First-principles data

* a single F adatom on Rh(110): GGA-PBEsol (remark: the same calculation in r2SCAN+rVV10 missed its lab check on barriers) activation energy for adatom hopping along the easiest direction 0.159 eV, hopping diffusion barrier along the second easiest direction 0.212 eV
* Hf monomer on the bare TiN(111) surface with Ti termination: r2SCAN+rVV10 (remark: this method missed its lab check on barriers; the search for paths was incomplete; a saddle lies slightly off the traced path; the program warned about an electronic state; the slab's magnetism may be an artefact) activation energy for adatom hopping along the easiest direction 0.190 eV
* isolated Ag adatom on Cu(110) under 3% biaxial tensile strain: RPBE (remark: not checked against measurements) activation energy for adatom hopping along the easiest direction 0.214 eV, hopping diffusion barrier along the second easiest direction 0.758 eV, exchange-mechanism migration barrier of the adatom at the surface 0.442 eV
* atomic Au on a single HfS₂ sheet (1T polytype, isolated adatom): rev-vdW-DF2 (remark: the same calculation in r2SCAN+rVV10 missed its lab check on barriers) activation energy for adatom hopping along the easiest direction 0.129 eV
* isolated Mn adatom on Ni(111) under 1.5% biaxial tensile strain: r2SCAN+rVV10 (remark: not checked against measurements) activation energy for adatom hopping along the easiest direction 0.078 eV
* single Au adatom on monolayer WS₂: r2SCAN+rVV10 (remark: this method missed its lab check on barriers) activation energy for adatom hopping along the easiest direction 0.102 eV
* Y/Zn(0001) (single adatom): GGA-PBEsol (remark: the same calculation in r2SCAN+rVV10 missed its lab check on barriers) activation energy for adatom hopping along the easiest direction 0.545 eV
* single Co adatom on the Ta(110) surface alloy with 25 at.% W in the outermost layer: r2SCAN+rVV10 (remark: not checked against measurements; functionals disagree on its spin; the added element's arrangement is assumed) activation energy for adatom hopping along the easiest direction 0.776 eV
* a single Sn adatom on bare ZrN(100): rev-vdW-DF2 (remark: the same calculation in r2SCAN+rVV10 missed its lab check on barriers; the program warned about an electronic state) activation energy for adatom hopping along the easiest direction 1.229 eV
* a single Cu adatom on Al(111) under 1.5% of biaxial compression: r2SCAN+rVV10 (remark: not checked against measurements) activation energy for adatom hopping along the easiest direction 0.044 eV, exchange-mechanism migration barrier of the adatom at the surface 0.650 eV
* H_1 on clean AlN(101̄0): GGA-PBEsol (remark: the same calculation in r2SCAN+rVV10 missed its lab check on barriers) activation energy for adatom hopping along the easiest direction 1.547 eV, hopping diffusion barrier along the second easiest direction 1.762 eV
* one Au adatom on a single-layer h-BN sheet: GGA-PBEsol (remark: the same calculation in r2SCAN+rVV10 missed its lab check on barriers) activation energy for adatom hopping along the easiest direction 0.054 eV
* Mn/Ti(0001) (single adatom): r2SCAN+rVV10 (remark: this method missed its lab check on barriers; functionals disagree on its spin) activation energy for adatom hopping along the easiest direction 0.076 eV
* W adatom on pseudomorphic 2 ML Nb/Mo(110): r2SCAN+rVV10 (remark: not checked against measurements; the added element's arrangement is assumed) activation energy for adatom hopping along the easiest direction 0.393 eV
* isolated Co adatom on Ru(0001) covered with 0.25 ML of O: r2SCAN+rVV10 (remark: not checked against measurements; functionals disagree on its spin; the slab's magnetism may be an artefact; the added element's arrangement is assumed) activation energy for adatom hopping along the easiest direction 0.138 eV
* Si/Re(0001) (single adatom): r2SCAN+rVV10 (remark: this method missed its lab check on barriers) activation energy for adatom hopping along the easiest direction 0.257 eV